DFT results

Task: estimate the r2SCAN meta-GGA result for Ga9Ir2Sc3 (Immm).
Answer: distance between nearest gallium atoms 2.47 Å, shortest Ir–Ga bond length 2.58 Å, shortest Sc–Ir bond length 2.90 Å and shortest Sc–Ga bond length 2.96 Å